r²SCAN+rVV10 predicts that MoReTe4 [#8] has a density of states within about 0.2 eV of the Fermi level of 0.387 states/eV per atom.

PBE+SOC gives TiTa [#221] a density of states within about 0.2 eV of the Fermi level of 1.878 states/eV per atom and a mean Fermi velocity of 3.708 10⁵ m/s.

r²SCAN+rVV10 predicts that TaMoS2Se2 [#187] has a density of states within about 0.2 eV of the Fermi level of 0.423 states/eV per atom.

vdW-DF-C09 gives MnRh2Lu [Fm-3m] a density of states within about 0.2 eV of the Fermi level of 0.457 states/eV per atom, a mean Fermi velocity of 3.095 10⁵ m/s, a spin polarisation near the Fermi level of 44.29 % and a largest spin moment on one atom of 3.641 μB.

LDA predicts that hcp Zn [#194] (remark: doubtful) has a density of states within about 0.2 eV of the Fermi level of 0.175 states/eV per atom.

LAK gives AuAg4 [Ccce] (on the lattice of AuSn4) (remark: doubtful: a control may not isolate what it is meant to, or may not be quite as described) a density of states within about 0.2 eV of the Fermi level of 0.320 states/eV per atom.

PBEsol predicts that La2FeAlO6 [#123] has a density of states within about 0.2 eV of the Fermi level of 0.252 states/eV per atom, a spin polarisation near the Fermi level of -57.74 % and a largest spin moment on one atom of 2.066 μB.

PBE gives SnZn3Se4 [#123] (in the SnZn3S4 lattice) (remark: doubtful) a density of states within about 0.2 eV of the Fermi level of 0.218 states/eV per atom.

PBEsol gives a sheet of TiGePTe2 (-1% biaxial strain in its plane) a density of states within about 0.2 eV of the Fermi level of 0.482 states/eV per atom, an energy relative to the unstrained cell of 1.876 meV/atom and a mean in-plane stress, positive in tension of -1.108 N/m.

WC predicts that Ba2BiSbS6 [#12] (uniaxial [100] strain of +4.5%) (remark: doubtful) has a density of states within about 0.2 eV of the Fermi level of 0.223 states/eV per atom.

LDA (VWN) predicts that Ga3Al [#187] (remark: doubtful) has a density of states within about 0.2 eV of the Fermi level of 0.410 states/eV per atom and a mean Fermi velocity of 12.81 10⁵ m/s.

SCAN gives LaCu2Ge2 [I4/mmm] a density of states within about 0.2 eV of the Fermi level of 0.261 states/eV per atom.

LDA gives NbReS4 [#187] a density of states within about 0.2 eV of the Fermi level of 0.711 states/eV per atom and a largest spin moment on one atom of 0.000 μB.

PBE gives hcp Fe [#194] (under biaxial strain of +1% in the (0001) plane) a density of states within about 0.2 eV of the Fermi level of 1.201 states/eV per atom and a mean Fermi velocity of 3.712 10⁵ m/s.

PBE gives Co6Pd [C2/m] (-3% biaxial strain in the (100) plane, other dimensions held) a density of states within about 0.2 eV of the Fermi level of 0.999 states/eV per atom, a spin polarisation near the Fermi level of -68.25 % and a largest spin moment on one atom of 1.701 μB.

r2SCAN gives LiZn [#166] a density of states within about 0.2 eV of the Fermi level of 0.311 states/eV per atom.